Calculations on a (010)-cut slab of As2 Ga1 K2 Na1 (~7 Å thick, outermost K replaced by Cs) with PBEsol+D3(BJ) yield a valence band maximum below the vacuum level of 1.69 eV. With PBEsol, we obtain for chalcopyrite copper aluminum diselenide a ΔHf of -0.61 eV atom⁻¹. Calculations on a sheet of Hf2ZrV2Se10 (C2/m) (2 layers) with BEEF-vdW (remark: doubtful) yield a spin polarization ratio near the Fermi energy of 78.85 %. Calculations on a (0001)-cut slab of Nb4 W3 (~13 Å thick ({111} of the parent cubic lattice), outermost W replaced by Mo) with PBEsol (remark: doubtful) yield a near-Fermi-level density of states (DOS, window half-width ≈ 0.2 eV) of 0.805 states/eV per atom. With SevenNet-0 (machine-learned potential), we obtain for Co1 Ge3 Ti4 (I4/mcm) an average volume per atom of 15.2 Å3/atom. With HSE06, we obtain for a cadmium-on-iridium substitution (CdIr) in Ir1 O6 Sr4 (R-3c) (1 of 4 replaced) a calculated widest gap in the density of states around EF of 1.567 eV, a calculated HOMO-LUMO gap of 0.234 eV, a total spin moment ms of the cell of 5 Bohr magnetons and a largest atomic spin magnetic moment of 1.188 Bohr magnetons. Calculations on the (001) facet of Fe2 Ir1 Rh6 (C2/m) (12.9 Å thick) with r2SCAN yield an electron work function of 4.97 eV. With PBEsol, we obtain for Cu3V2O8 (P21/c) (remark: not the ground state; doubtful: the moment doesn't fit the electron count, so bands are partly filled on this k-mesh) a near-Fermi-level density of states (DOS, window half-width ≈ 0.4 eV) of 0.277 states/eV per atom, a spin polarization ratio near the Fermi energy of -24.54 % and a largest atomic spin magnetic moment of 0.550 Bohr magnetons. Calculations on InAl2BP4 (C2) with r2SCAN yield a lattice parameter a of 7.656 angstrom, a b of 10.75 angstrom and a c of 3.783 angstrom. With LDA, we obtain for the (100) facet of Pb3 Se2 Sn2 Te3 (C2/m) (12.7 Å thick) an electron affinity of 4.32 eV. Calculations on Al9 Nb2 Ta1 (C2/m) with optB88-vdW yield a near-Fermi-level density of states (DOS, window half-width ≈ 0.4 eV) of 0.175 states/eV per atom. With PBEsol+D3, we obtain for a neutral Al-on-Ga antisite (site 5 of 5) in Ga7AlN6P2 (Pm) (32-atom cell, from the pure elements) (remark: doubtful: it includes the strain energy of another functional's geometry) an E_f of -1.36 eV. Calculations on the (10-10) facet of Bi2 P1 Ti6 (P-62m) (18.8 Å thick) with PBEsol yield a surface energy per unit area of 1.24 J/m². With PBEsol+D3, we obtain for the (110) facet of Ag2 Cd1 S2 Se2 Si1 (Fmm2) (11.3 Å thick) (remark: doubtful: it includes the strain energy of another functional's geometry) a surface energy per unit area of 0.85 J/m². Calculations on Ga1 N1 O2 Zn2 (Cmc21) with PBEsol yield a lowest optical-branch frequency at the BZ center (negative for an imaginary mode) of 102.4 cm-1. Calculations on a neutral B interstitial in NbPt3 (I4/mmm) (36-atom cell, Pt-rich) with PET-OMat-S (machine-learned potential) yield an E_f of 1.10 eV. With r2SCAN+D3(BJ), we obtain for a sheet of ZrNb2Te6 (C2/m) (2 layers) a height difference Δz between the highest and lowest atoms of 10.50 angstrom and an average layer spacing d_avg of 6.792 angstrom. With r2SCAN+D3(BJ), we obtain for a neutral missing selenium atom (VSe) (site 4 of 5) in Se10 Sn4 Ta1 (P-3m1) (supercell size: 45 atoms) an average outward relaxation of the first-neighbor shell around the defect of 0.037 angstrom. With GAM, we obtain for the (10-10) facet of Ag7 Pd2 (P-31m) (8.5 Å thick) an electron work function of 3.98 eV. Calculations on the (11-20) facet of Mo1 Ta3 W2 (P3m1) (4.6 Å thick) with HSE06 yield a near-Fermi-level density of states (DOS, window half-width ≈ 0.2 eV) of 1.034 states/eV per atom. With rMS-RPBEl, we obtain for Ga2 Sn1 Sr1 Zn1 (Imm2) a near-Fermi-level density of states (DOS, window half-width ≈ 0.2 eV) of 0.208 states/eV per atom. Calculations on a cobalt-on-aluminum substitution (CoAl) in Al1 Cu2 Ti1 (Fm-3m) (1 of 8 replaced) with TM yield a near-Fermi-level density of states (DOS, window half-width ≈ 0.4 eV) of 0.438 states/eV per atom, a spin polarization ratio near the Fermi energy of -6.87 % and a largest atomic spin magnetic moment of 1.666 Bohr magnetons. With r2SCAN-L, we obtain for S2 Sc3 Se2 (C2/m) (remark: doubtful: it includes the strain energy of another functional's geometry) a ΔHf of -2.02 eV atom⁻¹. Calculations on the (100) surface of Ag2InBS4 (I-4) (11.1 Å film) with PBEsol yield an electron affinity of 3.78 eV.